At the GGA-PBEsol level, interstitial Cu in zinc-blende GaSb (F-43m) (charge +1) (remark: the host's gap nearly or wholly closes in this functional) shows a Cu–Ga bond-stretching force constant (3 nearest Ga neighbours) of 1.7 eV/Å² and a Cu–Sb bond-stretching force constant (3 nearest Sb neighbours) of 2.8 eV/Å².